Computed values

Within HSE06+D3(BJ), a nanosheet of Ni₂PTe₂ (P6₃/mmc) (1L nanosheet) is found to have a calculated band-gap energy of 0.00 eV. CHf₃N₂Nb (Imm2) was studied in optB88-vdW, where its density of states within about 0.2 eV of the Fermi energy equals 0.450 states/eV per atom. Within HSE06, a neutral O vacancy (next to 1 In and 2 Sn) in In2Ga2SnO8 (C2/m) (39-atom cell) is found to have a calculated largest gap near EF of 2.673 eV and a calculated HOMO-LUMO gap of 2.673 eV. Within r²SCAN, a neutral Se vacancy defect (site 2 of 5) in Pb₇SSe₅Te (Cm) (periodic cell with 42 atoms) is found to have an average outward displacement of the defect's nearest neighbors of -0.128 Å and a largest host-atom relaxation distance of 0.353 Å. Within r²SCAN, SrCaGe (F-43m) is found to have a calculated largest gap near EF of 0.686 eV and a calculated HOMO-LUMO gap of 0.686 eV. Within rev-vdW-DF2, Sn substituting for Bi in Sr2HgPBi (P-1) (1 in 6) (remark: doubtful: it includes the strain energy of another functional's geometry) is found to have a substitutional energy of 0.42 eV. Within WC, ordered InP₀.₅Sb₀.₅(0 0 1) (P2₁/m) (10.8 Å thick film) is found to have a work function φ of 4.02 eV. Within TPSS, the (100) surface of Pb4CdS3Se2 (I4mm) (6.3 Å film) (remark: doubtful) is found to have a work function φ of 4.16 eV.